{"formula": "amorphous Ga-Zn oxide (Ga:Zn = 5:1)", "case": "O atom (bonded to 3 Ga; 3.18 Å from the defect) at interstitial H (charge -1; as a hydroxyl; nearest metals Ga at 2.3 Å, Ga at 2.4 Å, Ga at 2.6 Å, Zn at 2.7 Å and Ga at 3.1 Å)", "xc": "HSE06 on r2SCAN geometries", "remark": "such values missed their lab check; a learned potential made the glass; metals trap two of the electrons", "oxygen-17 quadrupolar coupling C_Q [MHz]": 5.89}
{"formula": "a-In–Ga–Zn–O with cation ratio In:Ga:Zn = 1:4:1", "case": "O atom (bonded to 1 In and 2 Ga; 2.92 Å from the defect) at an O vacancy holding one H (charge -1; as H on metal; the missing O was bonded to 1 In, 1 Ga and 1 Zn; nearest metals Ga at 1.7 Å, In at 2.0 Å, Zn at 2.2 Å, Ga at 3.2 Å and Ga at 3.7 Å)", "xc": "r2SCAN", "remark": "such values missed their lab check; a learned potential made the glass; metals trap two of the electrons, and in HSE06 such forms are almost never as stable as charge +1", "oxygen-17 quadrupolar coupling C_Q [MHz]": 4.97, "quadrupolar asymmetry parameter η_Q": 0.49}
{"formula": "amorphous In-Ga-O with In:Ga = 2:1", "case": "O atom (bonded to 4 In at 2.09 to 2.32 Å), defect-free, melt-quenched sample 5", "xc": "r2SCAN", "remark": "such values missed their lab check; a learned potential made the glass; the sign means little, as η is near 1", "oxygen-17 quadrupolar coupling C_Q [MHz]": -1.41, "quadrupolar asymmetry parameter η_Q": 0.98}
{"formula": "a-In–Ga–Zn–O with cation ratio In:Ga:Zn = 1:3:6", "case": "O atom (bonded to 2 Ga and 1 Zn at 1.83 to 1.88 Å), defect-free, melt-quenched sample 5", "xc": "r2SCAN", "remark": "such values missed their lab check; a learned potential made the glass", "oxygen-17 quadrupolar coupling C_Q [MHz]": 5.38, "quadrupolar asymmetry parameter η_Q": 0.67}
{"formula": "amorphous In-Zn-O with In:Zn = 5:1", "case": "O atom (bonded to 1 In and 3 Zn; 3.05 Å from the defect) at interstitial H (charge +1; as a hydroxyl; nearest metals Zn at 2.4 Å, In at 2.6 Å, In at 2.7 Å, In at 2.8 Å and Zn at 2.8 Å)", "xc": "HSE06 on r2SCAN geometries", "remark": "such values missed their lab check; a learned potential made the glass", "oxygen-17 quadrupolar coupling C_Q [MHz]": -0.80}
{"formula": "amorphous InGaZnO4 (cooled at 3 K/ps)", "case": "O atom (bonded to 1 In, 1 Ga and 1 Zn; to 2 In, 1 Ga and 1 Zn without the defect; 2.83 Å from the defect) at an O vacancy (charge 0; the missing O was bonded to 1 In, 1 Ga and 1 Zn; nearest metals Zn at 1.5 Å, In at 1.6 Å, Ga at 2.6 Å, Ga at 3.3 Å and In at 3.7 Å)", "xc": "r2SCAN", "remark": "such values missed their lab check; a learned potential made the glass", "oxygen-17 quadrupolar coupling C_Q [MHz]": 4.47, "quadrupolar asymmetry parameter η_Q": 0.85}
{"formula": "amorphous Ga-Zn oxide (Ga:Zn = 1:1)", "case": "O atom (bonded to 4 Zn at 1.89 to 2.03 Å), defect-free, quenched sample 3", "xc": "r2SCAN", "remark": "such values missed their lab check; a learned potential made the glass", "oxygen-17 quadrupolar coupling C_Q [MHz]": -1.40, "quadrupolar asymmetry parameter η_Q": 0.43}
{"formula": "amorphous In-Zn-O with In:Zn = 1:2", "case": "O atom (bonded to 1 In and 3 Zn; 3.81 Å from the defect) at an O vacancy with one H 2.9 Å away (charge -1; as H on metal; the missing O was bonded to 4 Zn; the metals nearest to the vacant site are Zn at 1.5 Å, Zn at 1.6 Å, Zn at 1.8 Å, Zn at 2.3 Å and Zn at 3.2 Å)", "xc": "HSE06 on r2SCAN geometries", "remark": "such values missed their lab check; a learned potential made the glass; it may ionize in a larger cell; metals trap two of the electrons, and in HSE06 such forms are almost never as stable as charge +1; the sign means little, as η is near 1", "oxygen-17 quadrupolar coupling C_Q [MHz]": 2.87}
{"formula": "a-In–Ga–Zn–O with cation ratio In:Ga:Zn = 2:1:3", "case": "O atom (bonded to 2 In and 1 Ga at 1.86 to 2.22 Å), defect-free, melt-quenched sample 4", "xc": "HSE06 on r2SCAN geometries", "remark": "such values missed their lab check; a learned potential made the glass", "oxygen-17 quadrupolar coupling C_Q [MHz]": 4.03}
{"formula": "a-In–Ga–Zn–O with cation ratio In:Ga:Zn = 1:2:1", "case": "O atom (bonded to 2 In and 1 Ga at 2.04 to 2.16 Å), defect-free, melt-quenched sample 8", "xc": "r2SCAN", "remark": "such values missed their lab check; a learned potential made the glass", "oxygen-17 quadrupolar coupling C_Q [MHz]": 6.15, "quadrupolar asymmetry parameter η_Q": 0.34}
{"formula": "amorphous In-Ga-Zn oxide (In:Ga:Zn = 10:1:1)", "case": "O atom (bonded to 3 In; 3.26 Å from the defect) at an O vacancy holding one H (charge +1; as H on metal; the missing O was bonded to 4 In; nearest metals In at 2.1 Å, In at 2.1 Å, In at 2.5 Å, In at 2.9 Å and Zn at 3.7 Å)", "xc": "HSE06 on r2SCAN geometries", "remark": "such values missed their lab check; a learned potential made the glass", "oxygen-17 quadrupolar coupling C_Q [MHz]": 4.92}
{"formula": "amorphous In-Ga-O with In:Ga = 1:5", "case": "O atom (bonded to 1 In and 2 Ga at 1.83 to 2.13 Å), defect-free, melt-quenched sample 7", "xc": "r2SCAN", "remark": "such values missed their lab check; a learned potential made the glass; the sign means little, as η is near 1", "oxygen-17 quadrupolar coupling C_Q [MHz]": -3.99, "quadrupolar asymmetry parameter η_Q": 0.91}